First-principles data

crystal & symmetry & case & method & remark & result \\
\hline
LaLiSb$_{2}$ (100) & P4/nmm, No. 129 & thickness t = 8.7 Å & vdW-DF-cx & doubtful: it includes the strain energy of another functional's geometry & surface energy 1.23 J/m2 \\
rutile F$_{2}$Mg & - & substitutional Sb on the Mg site, +1.5% (001) epitaxial strain, dopant fraction 1/8 & LDA & - & net spin moment of the cell 1 μB; largest spin moment on one atom 0.338 μB \\
Ge$_{2}$Ta & - & (0001) thin film, thickness ≈ 11 Å, Si substituted for the outermost Ge & GGA-PBEsol & - & mean distance to the nearest neighbour 2.578 Å; height between the outermost atoms 9.195 Å; distance from a replaced site to the nearest atom of the rest of the film 2.688 Å \\
AlInP2 & P-4m2 & - & PBE+D3(BJ) & doubtful: it includes the strain energy of another functional's geometry & energy of mixing from InP and AlP in the F-43m structure 13.18 meV/atom \\